Calculated properties

- orthorhombic BaO4Br2 [Ccce]: rMGGAC calculated band gap 2.54 eV
- orthorhombic TaNb5 [Cmmm], fixed TaMo5 cell: HISS calculated band gap 0.00 eV
- orthorhombic HfRh [Cmcm]: HSE06 calculated band gap 0.00 eV [observed: HfRh (phase not stated): band gap 0 eV (a metal, no gap)]
- tetragonal ZrTiPt2Si2 [P-4m2], -0.8% (100) biaxial strain: HSE06 calculated band gap 1.71 eV